Calculated properties

Compound	Case	Method	Remark	out-of-plane electronic polarizability per unit area divided by ε_0 (slope of potential step vs. field) [Å]
a 3-layer stack of MoSe2 in AbA BcB AbA stacking	sites lettered from the bottom, anions in capitals, in an applied vertical field D/ε0, positive upward, atoms held fixed	LDA	not checked against measurements	16.91